Computed values

r2SCAN run on 3C-SiC in F-43m, (110) surface, 6.2 Å film, hydrogen-capped finished: distance between the film's outermost nuclei other than H = 4.591 Å, shortest distance between two atoms other than H = 1.864 Å
PBE+D3 run on orthorhombic potassium sodium chloride KNa₂Cl₃ in Immm finished: mean electron effective mass = 0.42 m_e
rVV10 run on orthorhombic copper(II) telluride finished: density of states within about 0.2 eV of the Fermi level = 0.450 states/eV per atom, mean Fermi velocity = 6.016 10⁵ m/s
MACE-MPA-0+D3(BJ) (machine-learned potential) run on Sb4Se3Te3 in Pm finished: shear modulus (Hill average) = 17.14 GPa, Young's modulus (Hill average) = 44.51 GPa, Poisson's ratio (Hill average) = 0.298
PBE run on trigonal ordered Ge₀.₇₅Si₀.₂₅ in P3m1, (112̄0)-oriented surface, d_slab = 5.9 Å, hydrogen termination finished: ionization energy = 5.0 eV
r2SCAN run on monoclinic ordered Ge₀.₂Si₀.₈ in C2/m, neutral Si-site vacancy (site 2 of 4), supercell size: 30 atoms (remark: doubtful: the moment doesn't fit the electron count, so bands are partly filled on this k-mesh) finished: net spin moment of the cell = 0.676 μB, largest spin moment on one atom = 0.146 μB
PBEsol run on monoclinic ordered Sn₀.₂Si₀.₃Ge₀.₅ in Cm, neutral Ge-site vacancy (site 5 of 5), supercell size: 30 atoms finished: density of states within about 0.4 eV of the Fermi level = 0.245 states/eV per atom
PBEsol run on NiFe, (001) film, about 9 Å thick ({10-10} on the underlying hexagonal axes), with Ru for the outermost Fe finished: density of states within about 0.2 eV of the Fermi level = 1.228 states/eV per atom, spin polarisation near the Fermi level = -33.04 %, largest spin moment on one atom = 2.703 μB
PBE run on Ni3Al4 in C2/m finished: density of states within about 0.2 eV of the Fermi level = 0.515 states/eV per atom
PET-OMat-S (machine-learned potential) run on orthorhombic nickel gallium antimonide Ni₂GaSb in Pmn2₁ finished: lowest optical phonon at the zone centre (negative if imaginary) = 80.92 cm⁻¹
LDA run on CaBe2As2 in P-3m1, (11-20) surface, 5.7 Å film finished: mean distance to the nearest neighbour = 2.337 Å, distance between the film's outermost nuclei = 4.000 Å, shortest distance between two atoms = 2.168 Å
PBE run on MnPdAs in P31m, neutral As vacancy (next to 3 Mn and 6 Pd), 27-atom cell, from the pure elements (remark: doubtful) finished: formation energy = 0.3 eV
PBEsol run on rock-salt LuSe in Fm-3m, (110) surface, 5.9 Å film finished: surface energy = 1.0 J/m2
PBEsol run on monoclinic titanium palladium silicide TiPdSi₂ in P2₁/m, (010)-oriented surface, film thickness 5.3 Å finished: work function = 4.5 eV
PBEsol run on rhombohedral ordered AlSe₀.₅S₀.₅ in R3m, 2D sheet, 1 monolayer finished: electron affinity = 4.1 eV
LDA run on monoclinic ordered Co₂Si₀.₅Ge₀.₅ in P2₁/m, (010)-oriented surface, film thickness 7.4 Å finished: work function = 4.9 eV
r2SCAN run on monoclinic calcium cadmium bismuth oxide CaCdBi₄O₁₂ in Pm, neutral O-site vacancy (site 2 of 8), 36-atom supercell, referenced to the pure elements (remark: doubtful: it includes the strain energy of another functional's geometry) finished: formation energy = 1.0 eV
PET-OMat-S (machine-learned potential) run on triclinic Ge₃Si₂Sn in P1, neutral Si on the Ge site (site 1 of 6), 24-atom supercell, referenced to the pure elements finished: formation energy = 0.1 eV
r2SCAN run on monoclinic ordered In₀.₆Ga₀.₄As in Cm, neutral As-site vacancy (next to 3 Ga and 1 In), supercell size: 30 atoms (remark: doubtful: the moment doesn't fit the electron count, so bands are partly filled on this k-mesh) finished: net spin moment of the cell = 0.557 μB, largest spin moment on one atom = 0.051 μB
PBE run on trigonal ordered Cd₀.₅Hg₀.₅S₀.₅Te₀.₅ in P3m1, (112̄0)-oriented surface, film thickness 6.7 Å finished: electron affinity = 4.3 eV
HSE03 run on rhombohedral Pb₄S₂SnTe₃ in R3̄m, (112̄0)-oriented surface, film thickness 8.8 Å finished: theoretical smallest direct gap = 1.537 eV
r2SCAN run on In3As2Sb in P1, Si substituting for In (site 6 of 6), 1 in 12 finished: lattice constant a = 4.430 Å, lattice constant b = 7.631 Å, lattice constant c = 11.62 Å, mean distance from the doped site to its 4 nearest neighbours = 2.497 Å, change in volume per atom = -1.410 %
PET-OMat-S+D3(BJ) (machine-learned potential) run on cubic ordered Al₀.₇₅In₀.₂₅N in P4̄3m finished: bulk modulus = 181 GPa
r2SCAN run on rhombohedral ordered CdS₀.₂₅Se₀.₂₅Te₀.₅ in R3m, Ga replacing Cd (next to 3 Se and 1 Te), 1-in-16 replacement finished: theoretical gap between filled and empty levels = 0.000 eV
r2SCAN run on Ti4Si3Ge in Fmmm, Al substituting for Si (next to 4 Si and 8 Ti), 16.7% Al finished: density of states within about 0.4 eV of the Fermi level = 0.558 states/eV per atom
PBE run on monoclinic ordered SiTe₀.₅S₁.₅ in C2 finished: volume = 26 Å³/atom
r2SCAN run on AlB2-type zirconium boride, (112̄0)-oriented surface, film thickness 6.3 Å finished: surface energy = 3.5 J/m2
PBEsol run on NiAuCu2In2 in P3m1, (11-20) surface, 6.6 Å film finished: density of states within about 0.2 eV of the Fermi level = 0.401 states/eV per atom
PBE run on orthorhombic ordered Ba₀.₅Ca₀.₅Al₂ in Pmmm finished: lattice constant a = 4.534 Å, lattice constant b = 4.778 Å, lattice constant c = 7.845 Å
LDA run on trigonal ordered Sc₀.₅Ga₀.₅N in P3m1, (112̄0)-oriented surface, film thickness 6.7 Å finished: electron affinity = 2.8 eV
RPBE run on PtGe2 in Pnnm, (100) surface, 11.6 Å film finished: work function = 4.5 eV
SevenNet-0 (machine-learned potential) run on Ge9Si11P in Cm, close pair finished: interaction energy of the pair (negative for attraction) = 0.243 eV